DFT results

We ran r2SCAN+rVV10 on the reaction PH3 → PH2* + H* on bare Si(100), with buckled dimers (p(2×2)) (1.18 nm² cell) and found that its dTS(P–Si) of the bond formed in the reaction is 2.26 Å, its dTS(H–Si) of the bond formed in the reaction is 1.87 Å, its dTS(P–H) of the bond cleaved in the reaction is 1.72 Å, its lower bound on ν_imag of the transition state is 933 cm^-1 and its ΔZPE‡ relative to the separated reactants is -0.03 eV. We ran r2SCAN+rVV10 on the reaction PH3(g) → PH2* + H* (dissociative adsorption; PH2 goes to the Si atom and H to the Ge atom) at the two atoms of one dimer (bare Si and bare Ge) on adsorbate-free Si₀.₇₅Ge₀.₂₅(001)-(2×1) with its in-plane lattice constrained to that of Si (−1.0%) (cell cross-section 2.36 nm² parallel to the surface) (remark: one random arrangement of the alloy) and found that its d(P–Si) at the TS (bond formed) is 2.28 Å, its d(H–Ge) at the TS (bond formed) is 1.97 Å, its TS bond length of the P–H bond that is cleaved is 1.63 Å and its lower bound on ν_imag at the transition state is 905 cm^-1. We ran r2SCAN+rVV10 on the reaction PH3(g) → PH2* + H* (dissociative adsorption) at the two atoms of one dimer (bare Si and bare Si) on clean Si(001)-2×1, with one P atom just under the site (2.36 nm² cell) and found that its d(P–Si) at the TS (bond formed) is 2.28 Å, its d(H–Si) at the TS (bond formed) is 2.08 Å, its TS bond length of the P–H bond that is cleaved is 1.56 Å and its lower bound on ν_imag at the transition state is 890 cm^-1. When the reaction PH3(g) → PH2* + H* (dissociative adsorption; PH2 goes to the Si atom and H to the Ge atom) at two bonded surface atoms (bare Si and bare Ge) on Si(110) surface with all other surface sites capped by H (cell cross-section 1.25 nm² parallel to the surface) is calculated with r2SCAN+rVV10, the d(P–Si) at the TS (bond formed) is 2.26 Å, the d(H–Ge) at the TS (bond formed) is 1.99 Å, the TS bond length of the P–H bond that is cleaved is 1.63 Å and the lower bound on ν_imag at the transition state is 880 cm^-1. When the reaction PH3(g) → PH2* + H* (dissociative adsorption; PH2 goes to the Si atom and H to the Sb atom) at the two atoms of one dimer (bare Si and bare Sb) on 2×1-reconstructed clean Si(001) (cell cross-section 2.36 nm² parallel to the surface) is calculated with r2SCAN+rVV10, the d(P–Si) at the TS (bond formed) is 2.28 Å, the d(H–Sb) at the TS (bond formed) is 1.95 Å, the TS bond length of the P–H bond that is cleaved is 1.82 Å and the lower bound on ν_imag at the transition state is 794 cm^-1.